{"formula": "ordered Zr₀.₂₅Hf₀.₅Ti₀.₂₅O₂", "sg": "#21", "xc": "DFT (LDA)", "remark": "doubtful: it includes the strain energy of another functional's geometry", "energy of mixing from ZrTi3O8 and ZrHf3O8 in the C222 structure [meV/atom]": 12.68}
{"formula": "ordered Zr₀.₂₅Hf₀.₂₅Ti₀.₅O₂", "sg": "#21", "xc": "LDA+U", "remark": "doubtful: it includes the strain energy of another functional's geometry", "energy of mixing from ZrTi3O8 and ZrHf3O8 in the C222 structure [meV/atom]": 8.127}